Compound  Space group  System  Theory  Remark  Seebeck coefficient at 600 K and a carrier concentration of 1e+18 cm⁻³ [μV K⁻¹]  Seebeck coefficient at 600 K and a carrier concentration of 1e+19 cm⁻³ [μV K⁻¹]  Seebeck coefficient at 600 K and a carrier concentration of 1e+20 cm⁻³ [μV K⁻¹]  Seebeck coefficient at 600 K and a carrier concentration of 1e+21 cm⁻³ [μV K⁻¹]
Cu2ZrSe3  C2/m  holes  r2SCAN with spin–orbit coupling  The undoped crystal's own electrons and holes change the coefficient by 10 μV/K or more up to 10¹⁸ per cm³ at 600 K and up to 10¹⁹ at 900 K, and the second set's often at heavier doping and lower temperature too. Those values, of which some even have their sign reversed, hang on the gap, and on giving electrons and holes the same relaxation time. r2SCAN usually makes a gap too narrow. HSE06 gives these bands a gap of 1.01 eV  312  420  249  125